Simulation summary

- ferroelectric LiNbO$_3$ (R3c), interstitial Al: DD-RSH-CAM (remark: the guest may have taken a host atom's site) shortest Al–O bond length, q = +3 1.91 Å, shortest Al–O bond length, q = +2 1.91 Å, shortest Al–O bond length, q = +1 1.81 Å
- tetragonal BaTiO$_3$ (P4mm), interstitial Al: DD-RSH-CAM (remark: the perfect host is probably unstable at 0 K; this charge state isn't settled) shortest Al–O bond length, q = +3 1.77 Å, shortest Al–O bond length, q = +2 1.77 Å
- orthorhombic ZrO$_2$ (Pca2$_1$), interstitial Al: DFT (r2SCAN) shortest Al–O bond length, q = +3 1.81 Å, shortest Al–O bond length, q = +1 1.79 Å, shortest Al–O bond length, q = 0 1.81 Å, shortest Al–O bond length, q = -1 1.82 Å
- orthorhombic ordered Hf$_{0.5}$Zr$_{0.5}$O$_2$ (Cmmm), Al substituting for Hf: hybrid DFT (HSE06) (remark: this charge state isn't settled) shortest Al–O bond length, q = -1 1.99 Å, off-center displacement of Al (charge state -1) 0.01 Å
- rutile SnO$_2$, interstitial Al: DD-RSH-CAM shortest Al–O bond length, q = +3 1.77 Å
- HfSiO4 (I41/amd), interstitial Al: hybrid DFT (HSE06) (remark: the guest may have taken a host atom's site) shortest Al–O bond length, q = -1 1.67 Å, shortest Al–O bond length, q = -3 1.71 Å
- Dy2O3 (Ia-3), interstitial Al: DFT (r2SCAN) (remark: this charge state isn't settled) shortest Al–O bond length, q = +2 1.74 Å, shortest Al–O bond length, q = 0 1.87 Å, shortest Al–O bond length, q = -1 1.82 Å
- B-Nb$_2$O$_5$, interstitial Al: DD-RSH-CAM (remark: this charge state isn't settled) shortest Al–O bond length, q = +3 1.85 Å, shortest Al–O bond length, q = +2 1.84 Å
- alpha-NbO2 (I41/a), interstitial Al: hybrid DFT (HSE06) (remark: this charge state isn't settled) shortest Al–O bond length, q = +3 1.78 Å, shortest Al–O bond length, q = +2 1.78 Å
- ZrSiO4 (I41/amd), Al on Zr's site: hybrid DFT (HSE06) shortest Al–O bond length, q = +1 1.86 Å, off-center displacement of Al (charge state +1) 0.47 Å, shortest Al–O bond length, q = -1 1.97 Å, off-center displacement of Al (charge state -1) 0.30 Å
- rhombohedral Pb$_2$ZrTiO$_6$ (R3m), interstitial Al: hybrid DFT (HSE06) (remark: this charge state isn't settled) shortest Al–O bond length, q = +3 1.81 Å, shortest Al–O bond length, q = +2 1.80 Å, shortest Al–O bond length, q = +1 1.84 Å
- cubic SrTiO$_3$ (Pm-3m), Al substituting for Sr: DFT (r2SCAN) shortest Al–O bond length, q = +1 1.85 Å, off-center displacement of Al (charge state +1) 1.17 Å